Calculated properties

Q: What does rev-vdW-DF2 on r²SCAN+rVV10 geometries give for one CO molecule in porous organosilica glass (SiCOH) with Me/Si = 2/3 (simulation cell: Si27C18O45H54) (at one supercell's bottleneck, with a closest O–H contact of 2.97 Å and its centre 3.02 Å from the nearest atom of the empty host) (remark: not checked against measurements; the glass is a bond-switching model; a lower path may be missing; the top is approximate, as no saddle converged)?
A: The permeation energy barrier ΔE_perm (top of the easiest pathway through the glass, with the free gas as zero) is -0.11 eV and the overall diffusion barrier along the optimal minimum-energy path (MEP) through the glass, referenced to the lowest-energy site is 0.10 eV.

Task: estimate the PBE0-D3(BJ) on r²SCAN+rVV10 geometries result for one CO molecule in hydrogenated amorphous silicon nitride (SiN:H) with 20% H (modelled as Si44N62H26) (at one cell's bottleneck, in a ring of 9 Si and 9 N atoms, centred 1.26 Å from the nearest atom of the undisturbed glass, closest contact O to H 2.07 Å) (remark: not checked against measurements; the glass is a bond-switching model; for the intact gas, which may also react with the glass).
Answer: permeation energy barrier ΔE_perm (top of the easiest pathway through the glass, with the free gas as zero) 1.75 eV and overall diffusion barrier along the optimal minimum-energy path (MEP) through the glass, referenced to the lowest-energy site 1.83 eV

Q: What does r²SCAN+rVV10 give for one CH4 molecule in low-k organosilicate glass (SiCOH) with a 1:3 CH3:Si ratio (Si30C10O55H30 supercell) (remark: not checked against measurements; the glass is a bond-switching model; in some cells a lower path may be missing)?
A: The median percolation barrier for permeation through 5 glass cells, each measured from the free gas is 0.51 eV, the ZPE-corrected permeation barrier (highest point on the lowest-barrier path through the glass, relative to the free gas, median of 5 cells) is 0.61 eV, the energy barrier for diffusion along the easiest path through the glass (highest point minus lowest-energy site, median of 5 supercells) is 0.83 eV and the ZPVE-corrected diffusion energy barrier (top of the easiest percolation path through the glass, lowest-energy site taken as zero, median over 5 cells) is 0.90 eV.

Q: What does PBE0-D3(BJ) on r²SCAN+rVV10 geometries give for one Kr atom in amorphous SiOCN with 11 at.% H (Si40O40N18C10H14 model) (at the bottleneck of one simulation cell, in a ring of 9 Si, 6 N and 3 O atoms, centered 1.64 Å from the nearest atom of the unperturbed glass, shortest contact Kr–H 2.42 Å) (remark: not checked against measurements; the glass is a bond-switching model)?
A: The permeation energy barrier ΔE_perm (top of the easiest pathway through the glass, with the free gas as zero) is 1.41 eV and the overall diffusion barrier along the optimal minimum-energy path (MEP) through the glass, referenced to the lowest-energy site is 1.76 eV.

Task: estimate the r²SCAN on r²SCAN+rVV10 geometries result for one NH3 molecule in amorphous organosilica (SiCOH) with a quarter of its siloxane linkages replaced by Si-CH2-Si (represented by Si32C16O48H32) (passing through a ring of 9 Si, 3 C and 6 O at one periodic cell's bottleneck, centred 2.07 Å from the nearest atom of the undisturbed structure, closest contact 1.94 Å between H of the gas and O of the glass) (remark: not checked against measurements; the glass is a bond-switching model).
Answer: permeation energy barrier ΔE_perm (top of the easiest pathway through the glass, with the free gas as zero) 0.51 eV and overall diffusion barrier along the optimal minimum-energy path (MEP) through the glass, referenced to the lowest-energy site 0.80 eV

Q: What does r²SCAN on r²SCAN+rVV10 geometries give for one Xe atom in hydrogen-free a-SiOC containing 9 at.% carbon (Si42C10O64 cell) (passing through a ring of 6 Si, 1 C and 5 O at one periodic cell's bottleneck, centred 1.78 Å from the nearest atom of the undisturbed structure, closest contact 2.57 Å between Xe of the gas and O of the glass) (remark: not checked against measurements; the glass is a bond-switching model)?
A: The permeation energy barrier ΔE_perm (top of the easiest pathway through the glass, with the free gas as zero) is 6.25 eV and the overall diffusion barrier along the optimal minimum-energy path (MEP) through the glass, referenced to the lowest-energy site is 6.31 eV.

Task: estimate the rev-vdW-DF2 on r²SCAN+rVV10 geometries result for one N2 molecule in amorphous Si2N2O (at one cell's bottleneck, in a ring of 5 Si, 4 N and 1 O atoms, centred 1.04 Å from the nearest atom of the undisturbed glass, closest contact N to O 2.19 Å) (remark: not checked against measurements; a learned potential made the glass; for the intact gas, which may also react with the glass).
Answer: permeation energy barrier ΔE_perm (top of the easiest pathway through the glass, with the free gas as zero) 6.38 eV and overall diffusion barrier along the optimal minimum-energy path (MEP) through the glass, referenced to the lowest-energy site 6.04 eV

Q: What does r²SCAN on r²SCAN+rVV10 geometries give for one N2 molecule in normal-density SiO2 continuous random network generated by bond switching (at the bottleneck of one simulation cell, within a ring of 7 Si and 7 O, centered 2.38 Å from the nearest atom of the unperturbed glass, shortest contact N···O 2.53 Å) (remark: the same calculation in r2SCAN+rVV10 missed its lab check on average over such films; the glass is a bond-switching model)?
A: The permeation energy barrier ΔE_perm (top of the easiest pathway through the glass, with the free gas as zero) is 0.99 eV and the overall diffusion barrier along the optimal minimum-energy path (MEP) through the glass, referenced to the lowest-energy site is 1.01 eV.

Task: estimate the rev-vdW-DF2 on r²SCAN+rVV10 geometries result for one Kr atom in SiO2 (amorphous, Si:OH = 6:1, model formula Si36O75H6) (remark: not checked against measurements; the glass is a bond-switching model).
Answer: median percolation barrier for permeation through 5 glass cells, each measured from the free gas 1.40 eV and energy barrier for diffusion along the easiest path through the glass (highest point minus lowest-energy site, median of 5 supercells) 1.73 eV

Task: estimate the r²SCAN on r²SCAN+rVV10 geometries result for one NH3 molecule in amorphous SiBCN with 8 at.% H (Si28B24N54C8H10 model) (at one supercell's bottleneck, with a closest N–H contact of 1.63 Å and its centre 1.35 Å from the nearest atom of the empty host) (remark: not checked against measurements; the glass is a bond-switching model; for the intact gas, which may also react with the glass; the gas only turns or shifts at the saddle; the barrier is only a lower bound for its path; a lower path may be missing).
Answer: permeation energy barrier ΔE_perm (top of the easiest pathway through the glass, with the free gas as zero) 0.80 eV and overall diffusion barrier along the optimal minimum-energy path (MEP) through the glass, referenced to the lowest-energy site 2.41 eV

Q: What does PBE0-D3(BJ) on r²SCAN+rVV10 geometries give for one HCl molecule in B- and P-doped silica glass with B:P:Si = 3:2:14 (simulated as Si28B6P4O75) (one cell's bottleneck, 5 Si/1 B/1 P/7 O ring, center 2.17 Å from nearest pristine-glass atom, min. contact 1.82 Å (H–O)) (remark: not checked against measurements; the glass is a bond-switching model; for the intact gas, which may also react with the glass)?
A: The permeation energy barrier ΔE_perm (top of the easiest pathway through the glass, with the free gas as zero) is 1.02 eV and the overall diffusion barrier along the optimal minimum-energy path (MEP) through the glass, referenced to the lowest-energy site is 1.53 eV.

Q: What does rev-vdW-DF2 on r²SCAN+rVV10 geometries give for one CH4 molecule in hydrogenated amorphous silicon carbon nitride (SiCN:H) with 21 at.% H (model composition Si46N32C26H28) (bottleneck of one supercell, Si7C5N2 ring, centered 1.33 Å from the nearest atom of the pristine host, shortest guest–host distance 1.50 Å for H···H) (remark: not checked against measurements; the glass is a bond-switching model; bonds of the glass change; for the intact gas, which may also react with the glass)?
A: The permeation energy barrier ΔE_perm (top of the easiest pathway through the glass, with the free gas as zero) is 5.48 eV and the overall diffusion barrier along the optimal minimum-energy path (MEP) through the glass, referenced to the lowest-energy site is 5.85 eV.

Q: What does rev-vdW-DF2 on r²SCAN+rVV10 geometries give for one H2O molecule in hydrogenated amorphous silicon carbonitride (SiCN:H) with 39% H (modelled as Si36N22C28H54) (at one cell's bottleneck, centred 2 Å from the nearest atom of the undisturbed glass, closest contact H to H 1.92 Å) (remark: not checked against measurements; the glass is a bond-switching model; for the intact gas, which may also react with the glass)?
A: The permeation energy barrier ΔE_perm (top of the easiest pathway through the glass, with the free gas as zero) is -0.10 eV and the overall diffusion barrier along the optimal minimum-energy path (MEP) through the glass, referenced to the lowest-energy site is 0.33 eV.

Q: What does PBE0-D3(BJ) on r²SCAN+rVV10 geometries give for one Ne atom in amorphous Nb2O5 (at one cell's bottleneck, in a ring of 7 Nb and 7 O atoms, centred 1.17 Å from the nearest atom of the undisturbed glass, closest contact Ne to O 2.35 Å) (remark: not checked against measurements; a learned potential made the glass; bonds of the glass change; the top is approximate, as no saddle converged)?
A: The permeation energy barrier ΔE_perm (top of the easiest pathway through the glass, with the free gas as zero) is 1.06 eV and the overall diffusion barrier along the optimal minimum-energy path (MEP) through the glass, referenced to the lowest-energy site is 1.13 eV.

Q: What does PBE0-D3(BJ) on r²SCAN+rVV10 geometries give for one HF molecule in fluorinated silicate glass (SiOF) containing 7 at.% F (Si36F8O68 cell) (at the bottleneck of one simulation cell, within a ring of 6 Si and 6 O, centered 2.26 Å from the nearest atom of the unperturbed glass, shortest contact H···O 1.56 Å) (remark: not checked against measurements; the glass is a bond-switching model)?
A: The permeation energy barrier ΔE_perm (top of the easiest pathway through the glass, with the free gas as zero) is 0.22 eV and the overall diffusion barrier along the optimal minimum-energy path (MEP) through the glass, referenced to the lowest-energy site is 0.62 eV.

Task: estimate the PBE0-D3(BJ) on r²SCAN+rVV10 geometries result for one Xe atom in hydrogenated a-C containing 36 atom % H (C96H54 supercell) (one cell's permeation bottleneck, inside a ring of 24 C, center 1.79 Å from the nearest original glass atom position, tightest contact 2.27 Å from Xe to H) (remark: not checked against measurements; the glass is a bond-switching model).
Answer: permeation energy barrier ΔE_perm (top of the easiest pathway through the glass, with the free gas as zero) 3.12 eV and overall diffusion barrier along the optimal minimum-energy path (MEP) through the glass, referenced to the lowest-energy site 3.37 eV

Task: estimate the rev-vdW-DF2 on r²SCAN+rVV10 geometries result for one CH4 molecule in hydrogenated amorphous silicon, with 10% H (modelled as H12Si108) (remark: not checked against measurements; a learned potential made the glass; in some cells a lower path may be missing, or what the saddle joins is unconfirmed, or the barrier is only a lower bound for its path, or one of the path's saddles is unconfirmed, so the barrier may be too low).
Answer: median percolation barrier for permeation through 5 glass cells, each measured from the free gas 4.56 eV and energy barrier for diffusion along the easiest path through the glass (highest point minus lowest-energy site, median of 5 supercells) 4.88 eV

Q: What does rev-vdW-DF2 on r²SCAN+rVV10 geometries give for one Ar atom in non-crystalline Si4O5N2 (passing through a ring of 8 Si, 4 N and 4 O at one periodic cell's bottleneck, centred 1.83 Å from the nearest atom of the undisturbed structure, closest contact 2.45 Å between Ar of the gas and O of the glass) (remark: not checked against measurements; a learned potential made the glass)?
A: The permeation energy barrier ΔE_perm (top of the easiest pathway through the glass, with the free gas as zero) is 3.19 eV and the overall diffusion barrier along the optimal minimum-energy path (MEP) through the glass, referenced to the lowest-energy site is 3.11 eV.

Task: estimate the PBE0-D3(BJ) on r²SCAN+rVV10 geometries result for one He atom in non-crystalline Al2SiO5 (passing through a ring of 2 Al, 3 Si and 5 O at one periodic cell's bottleneck, centred 1.67 Å from the nearest atom of the undisturbed structure, closest contact 2.08 Å between He of the gas and O of the glass) (remark: not checked against measurements; a learned potential made the glass).
Answer: permeation energy barrier ΔE_perm (top of the easiest pathway through the glass, with the free gas as zero) 0.92 eV and overall diffusion barrier along the optimal minimum-energy path (MEP) through the glass, referenced to the lowest-energy site 0.86 eV

Q: What does PBE0-D3(BJ) on r²SCAN+rVV10 geometries give for one N2 molecule in non-crystalline ZrO2 (at the bottleneck of one simulation cell, within a ring of 6 Zr and 6 O, centered 1.32 Å from the nearest atom of the unperturbed glass, shortest contact N···O 2.09 Å) (remark: not checked against measurements; a learned potential made the glass; bonds of the glass change; for the intact gas, which may also react with the glass; a lower path may be missing)?
A: The permeation energy barrier ΔE_perm (top of the easiest pathway through the glass, with the free gas as zero) is 5.42 eV and the overall diffusion barrier along the optimal minimum-energy path (MEP) through the glass, referenced to the lowest-energy site is 4.27 eV.

Task: estimate the PBE0-D3(BJ) on r²SCAN+rVV10 geometries result for one H2O molecule in non-crystalline SiC hydrogenated to 42 at.% H (cell formula Si40C44H60) (bottleneck geometry for a single cell: centre to nearest atom of the empty glass 1.56 Å, shortest guest–glass separation H···H 1.37 Å) (remark: not checked against measurements; the glass is a bond-switching model).
Answer: permeation energy barrier ΔE_perm (top of the easiest pathway through the glass, with the free gas as zero) 1.19 eV and overall diffusion barrier along the optimal minimum-energy path (MEP) through the glass, referenced to the lowest-energy site 1.40 eV

Task: estimate the r²SCAN+rVV10 result for one He atom in non-crystalline Ga2O3 (at the bottleneck of one simulation cell, within a ring of 5 Ga and 5 O, centered 1.43 Å from the nearest atom of the unperturbed glass, shortest contact He···O 2.12 Å) (remark: not checked against measurements; a learned potential made the glass; bonds of the glass change).
Answer: permeation energy barrier ΔE_perm (top of the easiest pathway through the glass, with the free gas as zero) 1.56 eV, overall diffusion barrier along the optimal minimum-energy path (MEP) through the glass, referenced to the lowest-energy site 1.56 eV and ΔE_ZPE for the barrier to permeation 0.07 eV